Computed values

- Cs2TeCl4I2 [I4/mmm, #139]: DFT-HSE06 mean electron mass 0.50 electron masses
- ScY5P2As3Sb [Cm, #8]: PET-OMat-S (machine-learned potential) transverse speed of sound in a polycrystal 3.000 km/s, elastic Debye temperature 341.9 K
- (110) La6CN2 surface [P-1, #2], 12.4 Å thick layer: DFT-PBEsol (remark: doubtful: the cells may differ in a second way, such as a distortion that only some of them made, so their differences needn't come from the stated change) surface energy 0.86 J/m²
- ThIrSi3 (thorium iridium silicide) [I4mm, #107], (100) facet, 8.5 Å thick layer: HSEsol density of states within about 0.2 eV of the Fermi level 0.240 states/eV per atom
- Ga5InTe3Se3 [Cm, #8]: r2SCAN+D3(BJ) hole mass (harmonic mean over directions) 0.420 m_e
- Ni3O4 (nickel oxide) [Cmmm, #65], neutral V_Ni defect (site 2 of 2), 28 atoms per supercell: PBEsol+DMFT largest lasting moment of a d shell in the paramagnet 1.582 μB, largest instantaneous moment of a d shell 1.758 μB
- La3FeC3 (lanthanum iron carbide) [Cmcm, #63], (001) facet, 8.2 Å thick layer: DFT-PBEsol net moment 0.11 μB per atom
- intermetallic Au2Cu [Pnma, #62]: DFT-r2SCAN density of states within about 0.4 eV of the Fermi level 0.291 states/eV per atom
- V2WFe [Fm-3m]: BEEF-vdW (remark: doubtful: the average over energy may be far from the value at the Fermi level itself, and can even change the other way) density of states within about 0.4 eV of the Fermi level 0.920 states/eV per atom
- Tl2MgSiTe3Se [Cm, #8]: DFT-PBEsol volume 29.2 Å³ per atom
- LiBeN (lithium beryllium nitride) [P2_1/c, #14], (001) facet, 7.1 Å thick layer: PBEsol+D3(BJ) electron affinity 3.61 eV
- Pb3Sn2Se5 (lead tin selenide) [R-3m, #166], (11-20) facet, 4.3 Å thick layer: DFT-r2SCAN mean distance to the nearest neighbour 2.777 Å, distance between the film's outermost nuclei 2.131 Å, shortest distance between two atoms 2.733 Å
- HfCoSi (hafnium cobalt silicide) [P4/nmm, #129]: TM density of states within about 0.4 eV of the Fermi level 0.612 states/eV per atom
- (110) intermetallic Ta3MnRu2 surface [P4/mmm, #123], 6.4 Å thick layer: DFT-HSE06 density of states within about 0.2 eV of the Fermi level 0.587 states/eV per atom
- (001) intermetallic IrCo surface [Pnma, #62], 10.3 Å thick layer: DFT-r2SCAN net moment 1.26 μB per atom
- Ca2Ir4ZnGe3 (calcium iridium zinc germanide) [P-4m2, #115], neutral V_Ir defect (site 3 of 3), 30-atom cell, μi = μi(pure element): PET-OMAD-S (machine-learned potential) defect formation energy 0.65 eV